DFT results

ordered In0.25Ga0.5Al0.25P [Amm2], neutral In_Al defect, 32-atom host supercell, chemical potentials taken from the elemental phases
functional: DFT-LDA
remark: doubtful: it includes the strain energy of another functional's geometry
defect formation energy: 0.67 eV

MoVS4 [P-3m1], neutral v_S defect (site 4 of 4), 48-atom host supercell, chemical potentials taken from the elemental phases
functional: r2SCAN+D3(BJ)-ATM
remark: doubtful: it includes the strain energy of another functional's geometry
defect formation energy: 3.19 eV

Hf2Ti2CN3 [R3m], neutral V_C defect, 32-atom host supercell, chemical potentials taken from the elemental phases
functional: DFT-LDA
remark: doubtful: it includes the strain energy of another functional's geometry
defect formation energy: 1.65 eV

NbWO4 [P-6m2], neutral O vacancy (next to 3 W), 24-atom cell, from the pure elements
functional: DFT-LDA
remark: doubtful: it includes the strain energy of another functional's geometry
defect formation energy: 5.42 eV

Ba2TiTaO6 [P4/mmm], neutral V_O defect (next to 2 Ta), 30-atom host supercell, chemical potentials taken from the elemental phases
functional: DFT (PBEsol)
defect formation energy: 6.75 eV

Ag5Pb2O6 [P-31m], neutral Ag-on-Pb antisite, 26-atom cell, from the pure elements
functional: r2SCAN meta-GGA
defect formation energy: 3.02 eV

ordered Zr0.5Ti0.5S2 [P-3m1], neutral V_Zr defect, 24-atom host supercell, chemical potentials taken from the elemental phases
functional: PBE+D3(BJ)
defect formation energy: 8.92 eV

alpha-B [R-3m], neutral He interstitial, 48-atom cell, from the pure elements
functional: rev-vdW-DF2
remark: doubtful: it includes the strain energy of another functional's geometry
defect formation energy: 1.52 eV

Nb4CN3 [Cm], neutral V_Nb defect (next to 1 C and 5 N), 24-atom host supercell, chemical potentials taken from the elemental phases
functional: SevenNet-l3i5 (machine-learned potential)
defect formation energy: 3.51 eV

tantala [Cmmm], neutral H_i defect, O-rich limit, 28-atom supercell
functional: SevenNet-0 (machine-learned potential)
defect formation energy: 0.12 eV

LiCu3 [I4/mmm], neutral Li_Cu defect (site 1 of 2), Li-rich limit, 32-atom supercell
functional: PET-OMat-S (machine-learned potential)
defect formation energy: -0.08 eV

TiCo4Al [F-43m], neutral Co_Al defect, 24-atom host supercell, chemical potentials taken from the elemental phases
functional: SevenNet-l3i5 (machine-learned potential)
defect formation energy: 1.84 eV

ilmenite-type MnNiO3 [R-3], neutral Mn vacancy, 40-atom cell, from the pure elements
functional: DFT (PBEsol)
remark: doubtful
defect formation energy: 5.72 eV

In4N2PSb [P1], neutral V_N defect (site 1 of 2), 32-atom host supercell, chemical potentials taken from the elemental phases
functional: MACE-MPA-0 (machine-learned potential)
defect formation energy: -0.68 eV

ordered TaSe1.5S0.5 [P3m1], neutral S_Se defect (site 3 of 3), 24-atom host supercell, chemical potentials taken from the elemental phases
functional: PET-OMAD-S (machine-learned potential)
remark: doubtful: it includes the strain energy of another functional's geometry
defect formation energy: -0.45 eV

ordered Ta0.5Nb0.5P [Cm], neutral V_P defect (site 6 of 6), 36-atom host supercell, chemical potentials taken from the elemental phases
functional: r2SCAN+rVV10
remark: doubtful: it includes the strain energy of another functional's geometry
defect formation energy: 4.58 eV

ordered Na0.5Li0.5NbO3 [R3], neutral V_O defect (4-fold site), 40-atom host supercell, chemical potentials taken from the elemental phases
functional: DFT (PBEsol)
defect formation energy: 5.86 eV

C15 MgCu2, neutral O_i defect, Mg-rich limit, 24-atom supercell
functional: r2SCAN meta-GGA
remark: doubtful
defect formation energy: -2.22 eV

TiP-type zirconium monoarsenide [P6_3/mmc], neutral V_Zr defect, As-rich limit, 32-atom supercell
functional: PET-MAD-S 1.6 (machine-learned potential)
defect formation energy: -0.06 eV

WMoGeSi3 [P21/m], neutral Si-on-W antisite, 24-atom cell, from the pure elements
functional: DFT (PBE)
defect formation energy: 4.33 eV

MoSSe [P-6m2], neutral V_S defect, 24-atom host supercell, chemical potentials taken from the elemental phases
functional: r2SCAN+rVV10
defect formation energy: 3.56 eV

K3Ta2NbO9 [P4/mmm], neutral K vacancy (site 2 of 2), 30-atom cell, from the pure elements
functional: r2SCAN meta-GGA
remark: doubtful: it includes the strain energy of another functional's geometry
defect formation energy: 4.91 eV

beta-silicon nitride, neutral V_Si defect, Si-rich limit, 28-atom supercell
functional: r2SCAN meta-GGA
remark: doubtful: it includes the strain energy of another functional's geometry
defect formation energy: 12.06 eV

Al5Sb4Bi [I-4m2], neutral Bi interstitial, 50-atom cell, from the pure elements
functional: r2SCAN+D4
remark: doubtful: it includes the strain energy of another functional's geometry
defect formation energy: 3.43 eV